First-principles data

Kr in Im-3m, under 2 GPa by HSE06+D3 -> lattice constant a 4.250 Å, density 3.625 g/cm³, mean distance to the nearest neighbour 3.681 Å, shortest distance from Kr to its first shell of neighbours 3.681 Å, longest distance from Kr to its first shell of neighbours 3.681 Å, change in volume -30.90 %; vs experiment: Kr (solid, Fm-3m) at ambient pressure: density 3.07 g/cm³ (solidified gas)
Al4Pd3AgBa2 in P-4m2 by DFT-LDA (remark: doubtful: it includes the strain energy of another functional's geometry) -> energy of formation -0.55 eV/atom
monoclinic BiBaO3 in C2/m by SCAN -> calculated band gap 0.18 eV
vacancy-ordered double perovskite TiCs2I6 by DFT (r2SCAN) (remark: doubtful) -> mean electronic relative permittivity 4.626, long-wavelength refractive index (mean over directions) 2.151
InGe2Te3 in Immm by DFT-LDA -> calculated band gap 0.00 eV
Hg2PoTe in P4/mmm, +2% uniaxial strain along [110] by hybrid DFT (HSE06) -> volume 29.5 Å³/atom
SrVS3 in Cmc21 by PBEsol+DMFT -> largest lasting moment of a d shell in the paramagnet 0.672 μB, largest instantaneous moment of a d shell 1.831 μB, mass enhancement of the quasiparticles 1.681
brookite TiO2 in Pbca by AM05 -> calculated smallest direct gap 2.251 eV; vs experiment: band gap 3.1 eV (brookite)
Hg6Mg2Sr in Immm, +2.4% (001) biaxial strain by DFT (r2SCAN) -> density of states within about 0.2 eV of the Fermi level 0.327 states/eV per atom, mean in-plane stress, positive in tension 1.116 GPa
Mg6MnAs2 in P3 by MACE-MPA-0 (machine-learned potential) -> shear modulus (Hill average) 13.11 GPa, Young's modulus (Hill average) 35.88 GPa, highest zone-centre vibration of the computed cell 271.1 cm⁻¹, energy relative to the P-62m order with 50% unlike pairs 25.10 meV/atom, Poisson's ratio (Hill average) 0.369, longitudinal speed of sound in a polycrystal 4.471 km/s
Cu2UBa2S5 in C2/m by PET-OMat-S+D3(BJ) (machine-learned potential) -> volume 22.5 Å³/atom
PtMo3S4Te4 in P2/m by vdW-DF-cx -> density of states within about 0.4 eV of the Fermi level 0.437 states/eV per atom